Computed values

At the r2SCAN level, Ca6InGaO2 [Fm-3m] (under 4 GPa pressure) shows a minimum optical phonon frequency ω_min at the Γ point (imaginary modes negative) of 46.35 cm⁻¹. According to r2SCAN-L, Mg4Nb2Pd3Au3 [I4/mmm] has a formation energy from the elements of -0.43 eV per atom. According to PBEsol, K3Ag3Bi2 [R-3m] (remark: doubtful) has a one-third of the trace of the high-frequency dielectric tensor of 11.15 and a directionally averaged long-wavelength refractive index of 3.339. At the MACE-MPA-0 (machine-learned potential) level, TiMo2Al2 [P4/mbm] (remark: without LO-TO splitting) shows a highest phonon wavenumber at q = 0 (without LO–TO splitting) of 480 cm⁻¹. At the WC level, NaZnCdGaO4 [I-4] (remark: doubtful: it relaxed to a cell whose proportions differ from the given one's by over 8%) shows a formation energy from the elements of -1.61 eV per atom. At the PBEsol level, Cd3SSeTe [P3m1] (remark: without LO-TO splitting) shows a highest phonon wavenumber at q = 0 (without LO–TO splitting) of 267 cm⁻¹. At the PET-OMAD-S (machine-learned potential) level, KRbS [P4_2/mmc] shows a bulk modulus B_0 of 19 GPa. At the r2SCAN level, Zr2AgIn [Cmmm] (same cell size and shape as Zr2ZnIn) shows a mean nearest-neighbor separation of 3.038 Å and an average distance from the Ag site to its 12 nearest neighbors of 3.062 Å. According to r2SCAN+rVV10, ZnWO4 [C2/c] has a minimum optical phonon frequency ω_min at the Γ point (imaginary modes negative) of 70.38 cm⁻¹. According to SevenNet-0 (machine-learned potential), SrPdCu4 [F-43m] has a longitudinal sound velocity v_l (polycrystalline) of 3.957 km/s, a v_t (polycrystal) of 1.580 km/s and a θ_D from the mean sound velocity of 212.8 K. According to r2SCAN+D4, ordered Al0.8Ga0.2N [Immm] (biaxially strained by -3.6% in the (001) plane) has a minimum optical phonon frequency ω_min at the Γ point (imaginary modes negative) of 184.0 cm⁻¹, a one-third of the trace of the high-frequency dielectric tensor of 4.953 and a directionally averaged long-wavelength refractive index of 2.225. According to HSE06, SiSeH2 [Cm] has a computed direct band gap of 2.960 eV.